Calculated properties

Sn substituting for Pd in TiPd2 (I4/mmm) (1 in 18) was studied in MS0 (remark: doubtful: it includes the strain energy of another functional's geometry), where its ΔE_sub equals -0.7 eV.
Within MACE-MPA-0 (machine-learned potential), V substituting for Ti in Ti2Ir6B (Fm-3m) (1 in 8) is found to have a ΔE_sub of 1.6 eV.
Mo substituting for Zr in ZrB2 (P-3m1) (1 in 18) was studied in PET-MAD-S 1.6 (machine-learned potential), where its ΔE_sub equals 2.2 eV.
Ge_C (next to 4 Si) in TiSi4C5 (#44) (substituted fraction x = 1/25) was studied in DFT-PBEsol (remark: doubtful: the cell isn't fully relaxed), where its ΔE_sub equals 2.9 eV.
Within SevenNet-0 (machine-learned potential), Cl_O in Zr3O (#182) (substituted fraction x = 1/6) is found to have a ΔE_sub of 4.2 eV.
Within r2SCAN+rVV10, Fe_Co (6-fold site) in Al5Co2 (#194) (substituted fraction x = 1/8) is found to have a ΔE_sub of 1.2 eV.
C_N (site 4 of 7) in Al3Sc4N7 (#8) (substituted fraction x = 1/21) was studied in DFT-PBEsol, where its ΔE_sub equals 4.2 eV.
Within DFT-PBEsol, Se_As (site 2 of 4) in Al3Ga2InAs6 (#146) (substituted fraction x = 1/24) (remark: doubtful) is found to have a ΔE_sub of 0.2 eV.
Within SOGGA, Sc substituting for Nb in Ta2NbSi2 (P4/mbm) (1 in 6) is found to have a ΔE_sub of -0.3 eV.
Ag_In (next to 12 Cu, 3 Hf and 1 In) in In3Cu8Hf (#8) (substituted fraction x = 1/9) was studied in DFT-PBEsol, where its ΔE_sub equals -0.2 eV.
Ge_Sn in SnIn3AuSb (#25) (substituted fraction x = 1/4) was studied in DFT-HSE06, where its ΔE_sub equals 0.2 eV.
C substituting for B in Sc2Rh5AlB2 (P4/mbm) (1 in 8) was studied in DFT-r2SCAN, where its ΔE_sub equals 2.0 eV.
In_Nb in Nb3Te4 (#176) (substituted fraction x = 1/18) was studied in DFT-r2SCAN (remark: doubtful), where its ΔE_sub equals 1.9 eV.
Within MACE-MPA-0 (machine-learned potential), C substituting for N (1-fold site) in LiN3 (R-3m) (1 in 24) is found to have a ΔE_sub of 1.8 eV.
Sb_Pb (site 1 of 4) in Pb7Se2Te5 (#2) (substituted fraction x = 1/14) was studied in r2SCAN+SOC (remark: doubtful: it includes the strain energy of another functional's geometry), where its ΔE_sub equals 1.1 eV.
Y_La in Pt4La3 (#148) (substituted fraction x = 1/12) was studied in DFT-r2SCAN, where its ΔE_sub equals -0.1 eV.